First-principles data

Compound & Symmetry & Functional & Theoretical band gap [eV] & observed \\
\hline
CuGe$_{2}$N$_{3}$ & Cmc2$_{1}$ & HSE & 1.5 & - \\
Gd2O3 & R-3m & HSE & 5.1 & Gd2O3 (bixbyite, Ia-3): band gap 5.3 eV \\
LuCuSe$_{2}$ & Pnma & DD-RSH-CAM with spin-orbit coupling & 2.4 & - \\
Ba$_{2}$CBi & I$\bar{4}$2d & r2SCAN+rVV10 & 1.1 & - \\
Li2Zn2S3 & P42/nmc & HSE & 3.6 & - \\
Sr6ZrO8 & Fm-3m & HSE & 5.3 & - \\
SrSnS$_{2}$ & P2$_{1}$/m & HSE06+D3 & 1.8 & - \\
Li2Hf3N4 & P63mc & r²SCAN & 0.0 & - \\
Pb$_{2}$Ac$_{2}$O$_{7}$ & P2$_{1}$ & HSE & 1.7 & - \\
B$_{13}$C$_{3}$N$_{12}$ & P$\bar{6}$ & r²SCAN & 0.4 & - \\
Y$_{2}$Mn$_{3}$Te$_{3}$O$_{18}$ & R32 & HSE & 4.1 & - \\
InNHCl & P2$_{1}$/c & HSE06+D3 & 3.7 & - \\
FeSe$_{2}$ & P2$_{1}$/c & HSE & 1.8 & FeSe2 (orthorhombic, Pnnm): band gap 1.0 eV \\
Mg$_{3}$AsN & P6$_{3}$/mmc & HSE & 0.3 & - \\
BaGeO$_{3}$ & P2$_{1}$2$_{1}$2$_{1}$ & HSE & 5.5 & - \\
NbMoO4 & P21 & HSE & 1.3 & - \\
Heusler Co$_{2}$FeSi & - & HSE & 0.0 & - \\
Sr2TaAs3O12 & P-31m & HSE & 5.0 & - \\
Rb$_{4}$NaVWO$_{4}$F$_{8}$ & Cm & HSE & 4.7 & - \\
Zn$_{5}$Si$_{28}$P$_{4}$ & P2/m & r2SCAN+rVV10 & 0.4 & - \\
GdAg12Cd5GaSn5Te12Se12 & P1 & HSE & 0.6 & - \\
LiCd2Zn2AlS6 & I-42d & HSE & 3.4 & - \\
Zr$_{3}$N$_{4}$ & I4$_{1}$32 & HSE & 1.1 & Zr3N4 (cubic Th3P4 type, I-43d): band gap 1.6 eV (direct; spectroscopy combined with theory, soft X-ray spectroscopy) \\
ordered Ge$_{0.125}$Si$_{0.875}$O$_{2}$ & P3$_{1}$21 & HSE & 7.3 & - \\